Simulation summary

cubic diamond (carbon), O–O complex (O(C)–O(C)), charge -1, Cs but nearly C2h symmetry by DFT (r2SCAN) => mean distance from O to 2 C neighbours (for the defect's O with the shorter distance to its nearest C) 1.377 Å, mean distance from O to 2 C neighbours (for the defect's O with the longer distance to its nearest C) 1.384 Å, net spin moment 1 μB